Formula & Space group & Theory & Calculated Vickers hardness (empirical relation) [GPa] & Polycrystalline longitudinal elastic wave velocity v$_l$ [km/s] & Transverse elastic wave velocity in the polycrystal [km/s] & θ$_D$ from the mean sound velocity [K] \\
\hline
Ga$_4$SbAs$_3$ & #215 & GGA-PBEsol & 5.786 & 4.606 & 2.670 & 305.2 \\
Al$_4$SbAs$_3$ & #215 & LDA & 5.965 & 5.531 & 3.155 & 363.1 \\